[LAK on r2SCAN geometries] amorphous In-Zn-O with In:Zn = 1:3, Zn atom (neighbours O at 1.88, 1.90 and 1.96 Å; nearest metal Zn at 2.58 Å; 2.14 Å from the defect) with the most spin in its sphere at an O vacancy holding one H (charge 0; as H on metal; the missing O was bonded to 1 In and 3 Zn; nearest metals Zn at 1.6 Å, In at 2.1 Å, Zn at 2.1 Å, Zn at 2.1 Å and Zn at 3.1 Å) (remark: a learned potential made the glass; it may ionize in a larger cell; this form is never the stable one in HSE06): atomic s spin population ρs in the PAW sphere = 0.034 electrons, p-projected spin density integrated over the atomic PAW sphere = 0.052 electrons, d contribution to the atomic spin moment inside the PAW sphere = 0.008 electrons
[r²SCAN] amorphous In-Zn oxide (In:Zn = 5:1), In atom (neighbours O at 2.10, 2.12, 2.16, 2.18 and 2.22 Å; nearest metal In at 3.07 Å; 2.37 Å from the defect) at an O vacancy with one H 3.6 Å away (charge 0; as H on metal; the missing O was bonded to 4 In; the metals nearest to the vacant site are In at 2.0 Å, In at 2.2 Å, In at 2.4 Å, In at 2.5 Å and In at 3.5 Å) (remark: a learned potential made the glass; it may ionize in a larger cell; this form is never the stable one in HSE06): atomic s spin population ρs in the PAW sphere = 0.005 electrons, p-projected spin density integrated over the atomic PAW sphere = 0.001 electrons, d contribution to the atomic spin moment inside the PAW sphere = 0.001 electrons
[LAK on r2SCAN geometries] amorphous mixed oxide of indium, gallium and zinc in the atomic proportions 2:1:3, O atom (neighbours Zn at 1.89 Å (which has 4 O), Zn at 1.91 Å (4 O), In at 2.19 Å (6 O), Zn at 2.45 Å (5 O); 3.4 Å from the defect) at an O vacancy holding one H (charge 0; as H on metal; the missing O was bonded to 1 In and 2 Zn; nearest metals Zn at 1.9 Å, In at 2.2 Å, Zn at 2.2 Å, In at 2.8 Å and Zn at 3.1 Å) (remark: a learned potential made the glass; it may ionize in a larger cell; this form is never the stable one in HSE06): atomic s spin population ρs in the PAW sphere = 0.003 electrons, p-projected spin density integrated over the atomic PAW sphere = 0.040 electrons
[r²SCAN] a-InGaZnO4 (cooling rate 270 K/ps), O atom (neighbours Ga at 1.83 Å (which has 3 O), In at 2.05 Å (4 O), In at 2.15 Å (6 O); 3.7 Å from the defect) at an O vacancy holding one H (charge 0; as H on metal; the missing O was bonded to 2 In and 1 Ga; nearest metals In at 2.0 Å, In at 2.1 Å, Ga at 2.2 Å, Ga at 3.4 Å and In at 3.5 Å) (remark: a learned potential made the glass; the structure isn't a minimum in HSE06; this form is never the stable one in HSE06): atomic s spin population ρs in the PAW sphere = 0.005 electrons, p-projected spin density integrated over the atomic PAW sphere = 0.076 electrons
[LAK on r2SCAN geometries] amorphous mixed oxide of indium, gallium and zinc in the atomic proportions 1:3:2, O atom (neighbours Ga at 1.83 Å (which has 4 O), Zn at 1.97 Å (4 O), In at 2.10 Å (4 O); 3.11 Å from the defect) at an O vacancy holding one H (charge 0; as H on metal; the missing O was bonded to 1 In and 2 Ga; nearest metals Ga at 1.8 Å, Ga at 2.0 Å, In at 2.4 Å, Zn at 3.3 Å and In at 3.6 Å) (remark: a learned potential made the glass; this form is never the stable one in HSE06): atomic s spin population ρs in the PAW sphere = 0.008 electrons, p-projected spin density integrated over the atomic PAW sphere = 0.063 electrons
[LAK on r2SCAN geometries] amorphous mixed oxide of indium, gallium and zinc in the atomic proportions 2:1:1, In atom (neighbours O at 2.08, 2.10, 2.18, 2.25, 2.30 and 2.55 Å; nearest metal Ga at 3.11 Å; 2.35 Å from the defect) at an O vacancy with one H 2.4 Å away (charge 0; as H on metal; the missing O was bonded to 1 In and 2 Ga; the metals nearest to the vacant site are In at 1.8 Å, In at 2.4 Å, Ga at 2.6 Å, Zn at 3.0 Å and Ga at 3.5 Å) (remark: a learned potential made the glass; this form is never the stable one in HSE06): atomic s spin population ρs in the PAW sphere = -0.002 electrons, p-projected spin density integrated over the atomic PAW sphere = 0.000 electrons, d contribution to the atomic spin moment inside the PAW sphere = 0.006 electrons
[LAK on r2SCAN geometries] amorphous In-Ga-Zn oxide (In:Ga:Zn = 1:2:1), H atom (no metal; nearest O at 2.42 and 2.93 Å; H at 0.748 Å) at an O vacancy with two H 2.4 and 2.7 Å away (charge +1; as H2; the missing O was bonded to 1 In, 1 Ga and 1 Zn; the metals nearest to the vacant site are Ga at 2.0 Å, Zn at 2.0 Å, In at 2.9 Å, Ga at 3.1 Å and Ga at 3.2 Å) (remark: a learned potential made the glass; this form is never the stable one in HSE06): atomic s spin population ρs in the PAW sphere = 0.001 electrons
[r²SCAN] amorphous mixed oxide of indium, gallium and zinc in the atomic proportions 3:2:1, O atom (neighbours Ga at 1.88 Å (which has 4 O), Zn at 2.01 Å (4 O), In at 2.38 Å (6 O), In at 2.51 Å (6 O); 3.45 Å from the defect) at an O vacancy holding one H (charge 0; as H on metal; the missing O was bonded to 4 In; nearest metals In at 2.1 Å, In at 2.1 Å, In at 2.1 Å, In at 2.6 Å and In at 2.9 Å) (remark: a learned potential made the glass; it may ionize in a larger cell; this form is never the stable one in HSE06): atomic s spin population ρs in the PAW sphere = 0.010 electrons, p-projected spin density integrated over the atomic PAW sphere = 0.085 electrons
[r²SCAN] amorphous mixed oxide of indium, gallium and zinc in the atomic proportions 2:1:2, In atom (neighbours O at 2.02, 2.08, 2.08 and 2.09 Å; nearest metal Ga at 3.17 Å; 6.15 Å from the defect) at an O vacancy holding one H (charge 0; as H on metal; the missing O was bonded to 2 In and 1 Ga; nearest metals Ga at 1.6 Å, In at 1.7 Å, Ga at 3.3 Å, In at 3.4 Å and Zn at 3.5 Å) (remark: a learned potential made the glass; it may ionize in a larger cell; this form is never the stable one in HSE06): atomic s spin population ρs in the PAW sphere = 0.001 electrons, p-projected spin density integrated over the atomic PAW sphere = 0.000 electrons, d contribution to the atomic spin moment inside the PAW sphere = 0.000 electrons
[r²SCAN] amorphous mixed oxide of indium, gallium and zinc in the atomic proportions 3:1:1, Ga atom (neighbours O at 1.85, 1.85 and 2.03 Å; nearest metal In at 3.17 Å; 3.23 Å from the defect) with the most spin in its sphere at an O vacancy holding one H (charge 0; as H on metal; the missing O was bonded to 2 In and 2 Zn; nearest metals Zn at 1.8 Å, In at 2.1 Å, Zn at 2.5 Å, In at 2.5 Å and Zn at 3.7 Å) (remark: a learned potential made the glass; it may ionize in a larger cell; this form is never the stable one in HSE06): atomic s spin population ρs in the PAW sphere = 0.183 electrons, p-projected spin density integrated over the atomic PAW sphere = 0.125 electrons, d contribution to the atomic spin moment inside the PAW sphere = 0.001 electrons
[LAK on r2SCAN geometries] amorphous Ga-Zn-O with Ga:Zn = 5:1, H atom (neighbours Ga at 1.65 Å (which has 4 O), Ga at 1.95 Å (3 O); nearest O at 2.55 and 2.58 Å) at an O vacancy holding one H (charge 0; as H on metal; the missing O was bonded to 3 Ga; nearest metals Ga at 1.8 Å, Ga at 1.9 Å, Ga at 2.5 Å, Ga at 3.0 Å and Zn at 3.0 Å) (remark: a learned potential made the glass; this form is never the stable one in HSE06): atomic s spin population ρs in the PAW sphere = 0.014 electrons
[HSE06 on r2SCAN geometries] amorphous Ga2O3, O atom (neighbours Ga at 1.83 Å (which has 5 O), Ga at 1.83 Å (4 O), Ga at 1.93 Å (4 O); 2.93 Å from the defect) at an O vacancy holding one H (charge 0; as H on metal; the missing O was bonded to 3 Ga; nearest metals Ga at 1.6 Å, Ga at 1.8 Å, Ga at 2.3 Å, Ga at 3.3 Å and Ga at 3.7 Å) (remark: a learned potential made the glass; this form is never the stable one in HSE06): atomic s spin population ρs in the PAW sphere = 0.011 electrons, p-projected spin density integrated over the atomic PAW sphere = 0.039 electrons
[LAK on r2SCAN geometries] amorphous In-Ga oxide (In:Ga = 1:2), O atom (neighbours Ga at 2.01 Å (which has 5 O), Ga at 2.07 Å (4 O), Ga at 2.11 Å (3 O), In at 2.17 Å (6 O); 2.64 Å from the defect) at an O vacancy holding one H (charge 0; as H on metal; the missing O was bonded to 3 Ga; nearest metals Ga at 1.6 Å, Ga at 1.9 Å, Ga at 2.3 Å, In at 3.3 Å and In at 3.7 Å) (remark: a learned potential made the glass; it may ionize in a larger cell; this form is never the stable one in HSE06): atomic s spin population ρs in the PAW sphere = 0.015 electrons, p-projected spin density integrated over the atomic PAW sphere = 0.095 electrons
[HSE06 on r2SCAN geometries] amorphous In-Ga-Zn oxide (In:Ga:Zn = 10:1:1), O atom (neighbours In at 2.09 Å (which has 5 O), In at 2.13 Å (4 O), In at 2.14 Å (5 O), In at 2.43 Å (7 O); 2.78 Å from the defect) at an O vacancy (charge +1; the missing O was bonded to 2 In and 1 Ga; nearest metals In at 1.8 Å, In at 2.2 Å, Ga at 2.8 Å, In at 3.2 Å and In at 3.5 Å) (remark: a learned potential made the glass; it may ionize in a larger cell; this form is never the stable one in HSE06): atomic s spin population ρs in the PAW sphere = 0.008 electrons, p-projected spin density integrated over the atomic PAW sphere = 0.062 electrons
[r²SCAN] amorphous In-Ga-Zn oxide (In:Ga:Zn = 2:3:1), O atom (neighbours Ga at 1.89 Å (which has 4 O), Ga at 2.03 Å (5 O), Zn at 2.10 Å (4 O), In at 2.41 Å (4 O); 2.1 Å from the defect) at an O vacancy (charge +1; the missing O was bonded to 1 In and 2 Ga; nearest metals In at 1.4 Å, Ga at 2.0 Å, Ga at 2.4 Å, In at 3.3 Å and Zn at 3.5 Å) (remark: a learned potential made the glass; this form is never the stable one in HSE06): atomic s spin population ρs in the PAW sphere = 0.006 electrons, p-projected spin density integrated over the atomic PAW sphere = 0.088 electrons
[r²SCAN] amorphous In-Ga-Zn oxide (In:Ga:Zn = 4:1:1), In atom (neighbours O at 2.04, 2.06, 2.11, 2.22 and 2.23 Å; nearest metal Ga at 3.09 Å; 3.73 Å from the defect) at an O vacancy with one H 2.9 Å away (charge 0; as H on metal; the missing O was bonded to 3 In and 1 Zn; the metals nearest to the vacant site are In at 2.1 Å, In at 2.2 Å, Zn at 2.3 Å, In at 2.3 Å and In at 3.6 Å) (remark: a learned potential made the glass; it may ionize in a larger cell; this form is never the stable one in HSE06): atomic s spin population ρs in the PAW sphere = 0.008 electrons, p-projected spin density integrated over the atomic PAW sphere = 0.004 electrons, d contribution to the atomic spin moment inside the PAW sphere = 0.001 electrons